First-principles data

At the PET-OMAD-S (machine-learned potential) level, the Se<sub>As</sub> defect in Al<sub>5</sub>P<sub>4</sub>As [R3m] (1 of 4 replaced) shows a substitution energy of -0.71 eV.
Experimentally, Bi (phase not stated) has a mean surface energy of 0.55 J/m² (523 K, approximate value). At the PBE level, rhombohedral elemental bismuth (11-20) (thickness t = 6.9 Å) shows a surface energy γ of 0.38 J/m².
According to PBE, Cd<sub>6</sub>Te<sub>3</sub>SSe<sub>2</sub> [Cm] has a volume per atom of 32.2 Å3/atom.
According to PBEsol, CoNiSi<sub>2</sub> (0 1 0) [Pmn2<sub>1</sub>] (thickness t = 10.3 Å) has a workfunction of 4.99 eV.